Y2AgAuTe in P-6m2 / MACE-MPA-0 (machine-learned potential) / ΔEf: -0.8 eV per atom